DFT results

crystal & system & functional & remark & result \\
\hline
the reaction Rh(CH2CHCH2)(CO)2* → Rh(CO)2* + CH2CHCH2* on Rh(111) precovered with 2.0 CH2CHCH2 per nm² & 1.01 nm² cell & r2SCAN+rVV10//rev-vdW-DF2 & the same calculation in rev-vdW-DF2 missed its lab check on clean surfaces' barriers; the layer rearranges into a higher form than its reference, and a lower one may exist; DFT didn't follow the whole path; the slab's lower magnetic state isn't used & intrinsic activation energy of the surface step, from the adsorbed reactant 0.98 eV; transition-state level on the energy profile, with the gas-phase reactant as zero -2.73 eV; change in apparent activation energy relative to the clean surface, both measured from the gas phase 0.55 eV \\
the reaction SiBrCH3* → CH3* + SiBr* on Mo(110) & - & r2SCAN+rVV10//rev-vdW-DF2 & the same calculation in rev-vdW-DF2 missed its lab check & intrinsic activation energy of the surface step, from the adsorbed reactant 0.36 eV \\
reaction hfac* → CHC(CF3)O* + CF3CO* on Ir(100) & hfac: hexafluoroacetylacetonate & RPBE//rev-vdW-DF2 & - & intrinsic activation energy of the surface step, from the adsorbed reactant 0.50 eV \\
the reaction HCHO* → CH2* + O* on Ru(0001) precovered with 3.1 Me-amd per nm² & 1.59 nm² cell, Me-amd: N,N'-dimethylacetamidinate & RPBE//rev-vdW-DF2 & - & intrinsic activation energy of the surface step, from the adsorbed reactant 1.09 eV; reverse reaction barrier with respect to separately adsorbed products 2.15 eV \\